Calculated properties

| formula | case | method | nearest-neighbor Mn-Mo distance (shortest) [Å] | net atomic charge of the Mn solute from Bader analysis [e] | normal expansion relative to the clean grain boundary [Å] |
|---|---|---|---|---|---|
| Mn-doped Σ5 (001) twist grain boundary of bcc Mo | occupying Mo lattice sites, 2.01 solutes per nm² | r2SCAN | 2.46 | 0.03 | -0.05 |